DFT results

A technetium-on-germanium substitution (Tc_Ge) in rutile GeO2 (P42/mnm) (charge +1, spin 1, about C2h symmetry, nucleus: O with 1 Tc at 1.91 Å and 2 Ge at 1.91 Å, 1.91 Å from the atom with the most spin, mean of 2 alike) was studied in HSE06 hybrid DFT (remark: the ground state is unsure), where its net p spin on the atom (in its PAW sphere) equals -0.016 electrons.